Calculated properties

Crystal, Space group, Case, Functional, Mean atomic volume [Å³ per atom]
tetragonal LaHg3Al, I4mm, +1% biaxial strain in the (001) plane, SevenNet-l3i5 (machine-learned potential), 25.2